Calculated properties

InGaZnO4 in a low-density amorphous state at 5.24 g/cm³, Ga atom (bonded to 4 O; 1.98 Å from the defect) at an O vacancy holding one H (charge +1; as H on metal; the missing O was bonded to 1 In, 2 Ga and 1 Zn; nearest metals Ga at 2.0 Å, Ga at 2.0 Å, Zn at 2.1 Å, In at 2.4 Å and Zn at 3.7 Å) | LAK on r2SCAN geometries (remark: such values missed their lab check; a learned potential made the glass; the structure isn't a minimum in HSE06) | ⁷¹Ga quadrupole coupling C_Q (eQV_zz/h) -14.4 MHz